Ir2 Li1 Zr1 (P4/mmm)
functional: vdW-DF2
theoretical bandgap energy: 0.00 eV

Ag2 As3 Cu1 Sr3 (R32), at 6 gigapascals
functional: r²SCAN+D4
cell volume per atom: 22.1 Å³/atom

S1 Se2 Te1 Zr2 (Cm), -1.5% [010] uniaxial strain
functional: r²SCAN+D3(BJ)
unit-cell edge length a: 14.38 Å
lattice constant b: 3.744 Å
cell parameter along the c axis: 6.601 Å
theoretical density: 5.242 g/cm^3
average nearest-neighbor distance: 2.655 Å
minimum first-shell coordination distance d_min of Zr: 2.554 Å

In2 Ta1 Ti3 (P4/mmm), at 10 gigapascals
functional: DFT-r2SCAN
cell volume per atom: 17.2 Å³/atom

Al2 Ga1 V3 Zn6 (C2/m), at 8 gigapascals
functional: DFT-r2SCAN
cell volume per atom: 13.0 Å³/atom

Cu4 O1 Se1 (P-43m)
functional: MACE-MPA-0+D3(BJ) (machine-learned potential)
ω_max(Γ) of the simulation cell: 547.8 1/cm

Pt4 Rh3 Ru1 (P4/mmm)
functional: revTPSS
electronic density of states near the Fermi level (within about 0.2 eV): 1.209 states/eV per atom

Ba1 La1 Nb1 O6 Sr1 (Cm)
functional: r²SCAN+D3(BJ)-ATM
cell volume per atom: 15.6 Å³/atom

Ni1 P1 Se1 (P3m1), in the unit cell of NiPTe
functional: r²SCAN+rVV10
electronic density of states near the Fermi level (within about 0.2 eV): 0.293 states/eV per atom
mean Fermi velocity ⟨vF⟩: 6.629 10⁵ m/s

As2 Ca1 O8 Pt1 (C2/m), +1% biaxial strain parallel to (001)
functional: vdW-DF3-opt1
cell volume per atom: 13.0 Å³/atom

Hg6 Mg1 Te7 (R3m), -1.6% [0001] uniaxial strain
functional: PBEsol+D3(BJ)
theoretical bandgap energy: 0.00 eV

Ca2 Mg1 O6 Te1 (C2/m)
functional: OFR2
direction-averaged hole mass mh (harmonic mean): 1.813 m₀